Calculated properties

- tetragonal ordered In$_{0.5}$Ga$_{0.5}$Bi (I$\bar{4}$2d, #122): r²SCAN+rVV10 states at Fermi level with spin-orbit coupling 0.09 per eV per atom
- tetragonal NbMoPt$_{14}$ (P4/mmm, #123): r²SCAN states at Fermi level with spin-orbit coupling 0.90 per eV per atom
- hexagonal Sc$_{6}$VBi$_{2}$ (P$\bar{6}$2m, #189): r²SCAN states at Fermi level with spin-orbit coupling 0.61 per eV per atom
- orthorhombic Ta$_{2}$NiP (Amm2, #38): r²SCAN states at Fermi level with spin-orbit coupling 0.39 per eV per atom, cohesive energy with spin-orbit coupling 6.47 eV/atom